Ag_Cu in a-Cu50Ta50, arithmetic mean over sites by PBEsol on r²SCAN geometries (remark: not checked against measurements; a learned potential made the glass; only 2 sites gave a value; sites were chosen for an easy hop of the host's atom) => vacancy binding energy, E_b, with a neighbouring Cu vacancy (positive if attractive) 0.11 eV, hopping barrier to a neighbouring vacant Cu site 0.51 eV